At the r2SCAN+rVV10 level, antiperovskite Ba$_3$SnO shows a barium 5p occupation number per atom of 5.9, a normalized first moment of the occupied Ba 5p projected density of states about E$_F$ of -14.11 eV, a tin 5s occupation number per atom of 1.7, a normalized first moment of the occupied Sn 5s projected density of states about E$_F$ of -6.41 eV, a tin 5p occupation number per atom of 4.3 and a normalized first moment of the occupied Sn 5p projected density of states about E$_F$ of -1.08 eV.

According to r2SCAN, In$_4$Ga$_4$Sn in I4/mmm has an indium 5s occupation number per atom of 1.2, a normalized first moment of the occupied In 5s projected density of states about E$_F$ of -4.67 eV, an indium 5p occupation number per atom of 1.7, a normalized first moment of the occupied In 5p projected density of states about E$_F$ of -4.06 eV, a gallium 4s occupation number per atom of 1.3 and a normalized first moment of the occupied Ga 4s projected density of states about E$_F$ of -5.10 eV.

According to r2SCAN, ScCu4ZnAl2 in R-3m has a scandium 3d occupation number per atom of 2.0, a normalized first moment of the occupied Sc 3d projected density of states about E$_F$ of -2.03 eV, a copper 3d occupation number per atom of 9.7, a normalized first moment of the occupied Cu 3d projected density of states about E$_F$ of -3.63 eV, a zinc 3d occupation number per atom of 10 and a normalized first moment of the occupied Zn 3d projected density of states about E$_F$ of -7.84 eV.

At the r2SCAN+U level, Rb$_3$Ce(AsO$_4$)$_2$ in P$\bar{3}$m1 shows an arsenic 4s occupation number per atom of 0.5, a centre of gravity of the occupied As 4s states with respect to the top of the valence band of -10.03 eV, an arsenic 4p occupation number per atom of 1.2, a centre of gravity of the occupied As 4p states with respect to the top of the valence band of -6.56 eV, an oxygen 2p occupation number per atom of 5.0 and a centre of gravity of the occupied O 2p states with respect to the top of the valence band of -4.28 eV.

According to r2SCAN, SrLaNi4 in F-43m has a lanthanum 5d occupation number per atom of 2.8, a normalized first moment of the occupied La 5d projected density of states about E$_F$ of -2.49 eV, a lanthanum 4f occupation number per atom of 0.3, a normalized first moment of the occupied La 4f projected density of states about E$_F$ of -1.71 eV, a nickel 3d occupation number per atom of 8.9 and a normalized first moment of the occupied Ni 3d projected density of states about E$_F$ of -1.68 eV.

At the r2SCAN+U level, PbCo$_2$V$_2$O$_8$ in I4$_1$cd shows a lead 6s occupation number per atom of 1.8, a centre of gravity of the occupied Pb 6s states with respect to the top of the valence band of -5.65 eV, a lead 6p occupation number per atom of 0.8, a centre of gravity of the occupied Pb 6p states with respect to the top of the valence band of -3.63 eV, a cobalt 3d occupation number per atom of 7.1 and a centre of gravity of the occupied Co 3d states with respect to the top of the valence band of -2.59 eV.

At the r2SCAN level, LaY$_2$Au$_3$ in P4/mmm shows a lanthanum 5d occupation number per atom of 2.3, a normalized first moment of the occupied La 5d projected density of states about E$_F$ of -2.21 eV, a lanthanum 4f occupation number per atom of 0.2, a normalized first moment of the occupied La 4f projected density of states about E$_F$ of -1.91 eV, an yttrium 4d occupation number per atom of 2.1 and a normalized first moment of the occupied Y 4d projected density of states about E$_F$ of -2.68 eV.

At the r2SCAN+rVV10 level, Sn$_4$AsTeSe$_2$ in P2/m shows a tin 5s occupation number per atom of 1.8, a normalized first moment of the occupied Sn 5s projected density of states about E$_F$ of -6.19 eV, a tin 5p occupation number per atom of 1.9, an arsenic 4s occupation number per atom of 1.7, a normalized first moment of the occupied As 4s projected density of states about E$_F$ of -10.56 eV and an arsenic 4p occupation number per atom of 3.7.

At the r2SCAN level, Ti$_2$TaNb in F$\bar{4}$3m shows a titanium 3d occupation number per atom of 2.8, a normalized first moment of the occupied Ti 3d projected density of states about E$_F$ of -1.25 eV, a tantalum 5d occupation number per atom of 4.1, a normalized first moment of the occupied Ta 5d projected density of states about E$_F$ of -1.52 eV, a niobium 4d occupation number per atom of 4.5 and a normalized first moment of the occupied Nb 4d projected density of states about E$_F$ of -1.59 eV.

According to r2SCAN, Hf$_5$In$_2$C$_3$ in R$\bar{3}$m has a hafnium 5d occupation number per atom of 2.9, an indium 5s occupation number per atom of 1.1, a normalized first moment of the occupied In 5s projected density of states about E$_F$ of -5.43 eV, an indium 5p occupation number per atom of 2.3, a normalized first moment of the occupied In 5p projected density of states about E$_F$ of -2.56 eV and a carbon 2p occupation number per atom of 3.3.

According to r2SCAN, Zr$_3$MnIr$_2$ in Cmmm has a zirconium 4d occupation number per atom of 3.1, a normalized first moment of the occupied Zr 4d projected density of states about E$_F$ of -2.85 eV, a manganese 3d occupation number per atom of 5.7, a normalized first moment of the occupied Mn 3d projected density of states about E$_F$ of -2.50 eV, an iridium 5d occupation number per atom of 8.0 and a normalized first moment of the occupied Ir 5d projected density of states about E$_F$ of -3.43 eV.

According to r2SCAN, ScAuIn2 in I4/mmm has a scandium 3d occupation number per atom of 1.9, a normalized first moment of the occupied Sc 3d projected density of states about E$_F$ of -2.05 eV, a gold 5d occupation number per atom of 9.6, a normalized first moment of the occupied Au 5d projected density of states about E$_F$ of -5.13 eV, an indium 5s occupation number per atom of 1.2 and a normalized first moment of the occupied In 5s projected density of states about E$_F$ of -5.79 eV.

According to r2SCAN+rVV10, Gd$_3$BiO$_4$Br$_4$ in Amm2 has a bismuth 6p occupation number per atom of 1.4, a centre of gravity of the occupied Bi 6p states with respect to the top of the valence band of -3.41 eV, an oxygen 2p occupation number per atom of 4.9, a centre of gravity of the occupied O 2p states with respect to the top of the valence band of -2.32 eV, a bromine 4p occupation number per atom of 5.4 and a centre of gravity of the occupied Br 4p states with respect to the top of the valence band of -1.54 eV.

According to r2SCAN, Y2Pt3Al9 in C2/c has an yttrium 4d occupation number per atom of 2.5, a normalized first moment of the occupied Y 4d projected density of states about E$_F$ of -3.16 eV, a platinum 5d occupation number per atom of 9.0, a normalized first moment of the occupied Pt 5d projected density of states about E$_F$ of -5.44 eV, an aluminum 3p occupation number per atom of 2.2 and a normalized first moment of the occupied Al 3p projected density of states about E$_F$ of -4.72 eV.

According to r2SCAN, HfIn$_2$ in Pnma has a hafnium 5d occupation number per atom of 3.2, a normalized first moment of the occupied Hf 5d projected density of states about E$_F$ of -1.86 eV, an indium 5s occupation number per atom of 1.0, a normalized first moment of the occupied In 5s projected density of states about E$_F$ of -5.93 eV, an indium 5p occupation number per atom of 2.1 and a normalized first moment of the occupied In 5p projected density of states about E$_F$ of -3.41 eV.

According to r2SCAN, Pt$_6$Cu$_2$In in P4$_2$/mnm has a platinum 5d occupation number per atom of 9.0, a normalized first moment of the occupied Pt 5d projected density of states about E$_F$ of -3.27 eV, a copper 3d occupation number per atom of 9.7, a normalized first moment of the occupied Cu 3d projected density of states about E$_F$ of -2.46 eV, an indium 5s occupation number per atom of 1.1 and a normalized first moment of the occupied In 5s projected density of states about E$_F$ of -7.17 eV.